Pd3CoSe2Te2 (space group P3m1, #156) by PET-OMat-S (machine-learned potential) → energy of formation -0.25 eV per atom
WRe3 (space group P-6m2, #187) by PET-OMAD-S (machine-learned potential) → energy of formation 0.12 eV per atom